clean RuO<sub>2</sub>(110), ordered monolayer of the thiol C8H18S (R-SH → RS* + H*, R = octyl, H* on a surface anion), packing density 3.4 molecules/nm², 2 per supercell
functional: rev-vdW-DF2
remark: this kind of calculation missed its lab check; r2SCAN+rVV10's magnetism here may be an artefact; such tilts were far too large; without spin, though the layer may be magnetic
mean tilt of the tails from the surface normal: 53 degrees

pristine (111) facet of Rh, ordered monolayer of the amine C18H39N (R-NH2 → RNH2*, R = octadecyl), packing density 4.6 molecules/nm², 2 per supercell
functional: rev-vdW-DF2
remark: this kind of calculation missed its lab check; such tilts were far too large
mean tilt of the tails from the surface normal: 37 degrees

clean AlN(10-10), ordered monolayer of the thiol C11H24S (R-SH → RS* + H*, R = undecyl, H* on a surface anion), packing density 2.59 molecules/nm², 2 per supercell
functional: rev-vdW-DF2
remark: this kind of calculation missed its lab check; such tilts were far too large
mean tilt of the tails from the surface normal: 64 degrees

clean GaN(10-10), ordered monolayer of the phosphonic acid C7H9O3P (R-PO(OH)2 → RPO3H* + H*, R = benzyl, H* on a surface anion), packing density 2.43 molecules/nm², 2 per supercell
functional: rev-vdW-DF2
remark: this kind of calculation missed its lab check; such tilts were far too large; protons moved, so the layer isn't quite the equation's product
mean tilt of the tails from the surface normal: 86.5 degrees

clean NiAl(110), ordered monolayer of the phosphonic acid C10H6F17O3P (R-PO(OH)2 → RPO3H* + ½ H2, R = 1H,1H,2H,2H-perfluorodecyl), packing density 3.46 molecules/nm², 2 per supercell
functional: rev-vdW-DF2
remark: this kind of calculation missed its lab check; such tilts were far too large
mean tilt of the tails from the surface normal: 30.5 degrees

hydroxyl-covered (0001) plane of α-phase Al<sub>2</sub>O<sub>3</sub> with 15.3 × 10¹⁴ bridging OH groups per cm², ordered monolayer of the aminosilane C16H34F3NSi (O-H* + R-SiMe2(NMe2) → O-SiMe2R* + HNMe2, R = 12,12,12-trifluorododecyl), packing density 2.04 molecules/nm², 2 per supercell
functional: rev-vdW-DF2
remark: this kind of calculation missed its lab check; such tilts were far too large
mean tilt of the tails from the surface normal: 64 degrees

clean β-Ga<sub>2</sub>O<sub>3</sub>(010), ordered monolayer of the amine C12H27N (R-NH2 → RNH2*, R = dodecyl), packing density 4.37 molecules/nm², 3 per supercell
functional: rev-vdW-DF2
remark: this kind of calculation missed its lab check; such tilts were far too large; includes a rearrangement of the surface
mean tilt of the tails from the surface normal: 37.7 degrees

bare CoSi2(111), ending in a Si-Co-Si trilayer, ordered monolayer of the phosphonic acid C8H19O3P (R-PO(OH)2 → RPO3H* + ½ H2, R = octyl), 3.28 molecules per nm², 2 per cell
functional: rev-vdW-DF2
remark: this kind of calculation missed its lab check; such tilts were far too large; includes a rearrangement of the surface
mean tilt of the tails from the surface normal: 52.5 degrees